Computed values

Calculations on an O atom (bonded to 2 In and 1 Ga at 1.82 to 2.14 Å) in amorphous InGaZnO4 with a low mass density of 5.24 g cm⁻³ (sample 7, generated by quenching, no defect introduced) with r²SCAN (remark: such values missed their lab check; a learned potential made the glass) yield a ¹⁷O quadrupole coupling C_Q (eQV_zz/h) of 5.89 MHz and a quadrupole asymmetry parameter η of 0.48.